Simulation summary

## H-terminated 4H-SiC(0001) (one H per top Si atom) after adsorption of 3.1 HCl per nm², reaction HCl(g) → HCl(surface, split or whole), 0.98 nm² cell
HSE06//r2SCAN+rVV10 results
remark: r2SCAN+rVV10 missed its lab check on metals; a rebuilt layer, which a real surface needn't reach; on the hexagonally stacked one of this polytype's two terraces
mean reaction energy between zero coverage and this coverage: -0.40 eV
mean energy change of the reaction on going from 2.0 nm⁻² to this coverage: -0.49 eV

## Zr at the (11-21)[1-100] symmetric tilt grain boundary in hcp Ru, one solute atom per 0.84 nm²
r2SCAN results
remark: this method missed its lab check
E_seg at the most favorable segregation site, relative to a substitutional site in bulk Ru (negative if bound): -0.54 eV